wurtzite-type ZnO(0001) capacitor with Zr-terminated ZrN(111) electrodes at zero bias, single-domain model, film thickness of 8 cation planes, ZrN (rock salt) epitaxially strained to the film | r2SCAN+rVV10 (remark: not checked against measurements; an interface reacted; sensitive to the k-mesh; a band edge is near the Fermi level in r2SCAN+rVV10, so carriers may spill into the film) | out-of-plane electric field in the film (negative when opposite to the polarization) -0.2 MV/cm